First-principles data

compound & space group & theory & atomic volume [Å³/atom] \\
\hline
monoclinic Bi$_{2}$SrBaO$_{2}$Se$_{3}$ & Cm & PBEsol & 25.0 \\